{"compound": "Pd4 Pt1 Ta2", "space_group": "C2/m", "system": "(1 0 0)-oriented surface, 8.9 Å thick film", "method": "DFT-HSE06", "vacuum work function [eV]": 4.6}
{"compound": "Mo3Ag", "space_group": "Cmmm", "system": "(010) surface, 4.3 Å film", "method": "r2SCAN+rVV10", "vacuum work function [eV]": 4.5}
{"compound": "Ca1 La2 P1", "space_group": "R-3m", "system": "(11-20)-oriented surface, 6.0 Å thick film", "method": "DFT-HSE06", "vacuum work function [eV]": 2.6}
{"compound": "HfSn4SSe9", "system": "Al substituting for Sn (site 2 of 4) in a sheet, 25% Al", "method": "DFT-PBEsol", "vacuum work function [eV]": 6.0}
{"compound": "LaCuIn3", "space_group": "I4mm", "system": "(100) surface, 4.5 Å film", "method": "GAM", "vacuum work function [eV]": 3.9}
{"compound": "NiHfAs2", "space_group": "Pnma", "system": "(001) surface, 6.5 Å film", "method": "r2SCAN+rVV10", "vacuum work function [eV]": 5.0}
{"compound": "Al2 Nb1 Rh1", "space_group": "P4/mmm", "system": "(1 1 0)-oriented surface, 4.1 Å thick film", "method": "r2SCAN+D3(BJ)-ATM", "vacuum work function [eV]": 4.3}
{"compound": "MoSi2-type Au2Al", "system": "(1 0 1)-oriented surface, 12.4 Å thick film", "method": "DFT-HSE06", "remark": "doubtful", "vacuum work function [eV]": 4.6}
{"compound": "Co5 Ga4 Mg1", "space_group": "P4/mmm", "system": "(1 0 1)-oriented surface, 11.2 Å thick film", "method": "DFT-r2SCAN", "remark": "doubtful", "vacuum work function [eV]": 4.0}
{"compound": "Ir1 O4 Ru1", "space_group": "Cmmm", "system": "(0 1 0)-oriented surface, 12.6 Å thick film", "method": "DFT (LDA)", "vacuum work function [eV]": 6.2}
{"compound": "Ti2Au2C", "space_group": "R-3m", "system": "(11-20) surface, 10.6 Å film", "method": "HISS", "vacuum work function [eV]": 3.9}
{"compound": "C1 Ga1 Mo2", "system": "(10-10)-oriented film, ~8 Å thick, outermost Ga replaced by Al", "method": "DFT-PBEsol", "vacuum work function [eV]": 4.3}